Relaxed structures from a DFT study of adsorbed atomic Si on the (111) surface of Cu (Fm-3m); unreconstructed, with the B step (close-packed, with a triangular microfacet), on the vicinal (332) surface with terraces 11.7 Å wide, one Si per 7.6 Å of step

They can include metastable forms, forms that only their symmetry keeps from distorting, and reference structures, such as a clean host or a free molecule. Many lattices were held, and may come from another functional.

A slab (81 Cu and 1 Si atoms), relaxed in PBEsol with the first 39 atoms held:
82
Lattice="7.5721 0 0 0 11.8387 0 0 0 23.9" pbc="T T F"
Cu 1.262 7.534 5.503
Cu 3.786 7.534 5.503
Cu 6.31 7.534 5.503
Cu 0 9.686 5.884
Cu 2.524 9.686 5.884
Cu 5.048 9.686 5.884
Cu 1.262 0 6.264
Cu 3.786 0 6.264
Cu 6.31 0 6.264
Cu 0 2.152 6.645
Cu 2.524 2.152 6.645
Cu 5.048 2.152 6.645
Cu 1.262 4.305 7.025
Cu 3.786 4.305 7.025
Cu 6.31 4.305 7.025
Cu 0 6.457 7.406
Cu 2.524 6.457 7.406
Cu 5.048 6.457 7.406
Cu 1.262 8.61 7.786
Cu 3.786 8.61 7.786
Cu 6.31 8.61 7.786
Cu 0 10.762 8.167
Cu 2.524 10.762 8.167
Cu 5.048 10.762 8.167
Cu 1.262 1.076 8.547
Cu 3.786 1.076 8.547
Cu 6.31 1.076 8.547
Cu 0 3.229 8.928
Cu 2.524 3.229 8.928
Cu 5.048 3.229 8.928
Cu 1.262 5.381 9.308
Cu 3.786 5.381 9.308
Cu 6.31 5.381 9.308
Cu 0 7.534 9.689
Cu 2.524 7.534 9.689
Cu 5.048 7.534 9.689
Cu 1.262 9.686 10.069
Cu 3.786 9.686 10.069
Cu 6.31 9.686 10.069
Cu 2.524 0.002 10.443
Cu 5.048 0.002 10.443
Cu 0 11.831 10.421
Cu 1.265 2.158 10.813
Cu 3.786 2.155 10.824
Cu 6.307 2.158 10.813
Cu 0 4.317 11.184
Cu 2.525 4.311 11.193
Cu 5.047 4.311 11.193
Cu 1.261 6.451 11.58
Cu 3.786 6.463 11.566
Cu 6.311 6.451 11.58
Cu 0 8.593 11.959
Cu 2.523 8.597 11.959
Cu 5.049 8.597 11.959
Cu 1.264 10.754 12.327
Cu 3.786 10.763 12.329
Cu 6.308 10.754 12.327
Cu 0 1.062 12.662
Cu 2.52 1.09 12.724
Cu 5.052 1.09 12.724
Cu 3.786 3.241 13.091
Cu 1.257 3.257 13.065
Cu 6.315 3.257 13.065
Cu 0 5.448 13.497
Cu 2.534 5.452 13.48
Cu 5.038 5.452 13.48
Cu 1.265 7.56 13.88
Cu 3.786 7.566 13.867
Cu 6.307 7.56 13.88
Cu 0 9.687 14.218
Cu 2.529 9.697 14.222
Cu 5.043 9.697 14.222
Cu 3.786 0.012 14.592
Cu 1.271 11.804 14.582
Cu 6.301 11.804 14.582
Cu 0 2.031 14.893
Cu 2.502 2.148 15.016
Cu 5.07 2.148 15.016
Cu 1.29 4.34 15.277
Cu 3.786 4.286 15.256
Cu 6.282 4.34 15.277
Si 0 3.207 16.78

A slab (81 Cu and 1 Si atoms), relaxed in PBEsol with the first 39 atoms held:
82
Lattice="7.5721 0 0 0 11.8387 0 0 0 23.9" pbc="T T F"
Cu 1.262 7.534 5.503
Cu 3.786 7.534 5.503
Cu 6.31 7.534 5.503
Cu 0 9.686 5.884
Cu 2.524 9.686 5.884
Cu 5.048 9.686 5.884
Cu 1.262 0 6.264
Cu 3.786 0 6.264
Cu 6.31 0 6.264
Cu 0 2.152 6.645
Cu 2.524 2.152 6.645
Cu 5.048 2.152 6.645
Cu 1.262 4.305 7.025
Cu 3.786 4.305 7.025
Cu 6.31 4.305 7.025
Cu 0 6.457 7.406
Cu 2.524 6.457 7.406
Cu 5.048 6.457 7.406
Cu 1.262 8.61 7.786
Cu 3.786 8.61 7.786
Cu 6.31 8.61 7.786
Cu 0 10.762 8.167
Cu 2.524 10.762 8.167
Cu 5.048 10.762 8.167
Cu 1.262 1.076 8.547
Cu 3.786 1.076 8.547
Cu 6.31 1.076 8.547
Cu 0 3.229 8.928
Cu 2.524 3.229 8.928
Cu 5.048 3.229 8.928
Cu 1.262 5.381 9.308
Cu 3.786 5.381 9.308
Cu 6.31 5.381 9.308
Cu 0 7.534 9.689
Cu 2.524 7.534 9.689
Cu 5.048 7.534 9.689
Cu 1.262 9.686 10.069
Cu 3.786 9.686 10.069
Cu 6.31 9.686 10.069
Cu 0.003 0.01 10.433
Cu 2.521 0.01 10.433
Cu 5.048 0.022 10.408
Cu 1.262 2.16 10.818
Cu 3.783 2.161 10.816
Cu 6.313 2.161 10.816
Cu 0.002 4.318 11.193
Cu 2.522 4.318 11.193
Cu 5.048 4.314 11.19
Cu 1.262 6.461 11.607
Cu 3.787 6.452 11.592
Cu 6.31 6.452 11.592
Cu 0.003 8.59 11.956
Cu 2.521 8.59 11.956
Cu 5.048 8.6 11.967
Cu 1.262 10.755 12.307
Cu 3.806 10.786 12.276
Cu 6.29 10.786 12.276
Cu 0.014 1.063 12.717
Cu 2.511 1.063 12.717
Cu 5.048 1.088 12.695
Cu 1.262 3.244 13.062
Cu 3.781 3.248 13.058
Cu 6.315 3.248 13.058
Cu 5.048 5.436 13.51
Cu 0.008 5.453 13.517
Cu 2.516 5.453 13.517
Cu 3.793 7.551 13.889
Cu 6.303 7.551 13.889
Cu 1.262 7.605 14.006
Cu 2.644 9.73 14.141
Cu 7.452 9.73 14.141
Cu 5.048 9.718 14.201
Cu 3.799 0.017 14.591
Cu 6.297 0.017 14.591
Cu 1.262 11.738 14.7
Cu 0.011 2.114 14.95
Cu 2.513 2.114 14.95
Cu 5.048 2.138 14.948
Cu 1.262 4.238 15.257
Cu 3.782 4.239 15.251
Cu 6.314 4.239 15.251
Si 1.262 9.284 15.829
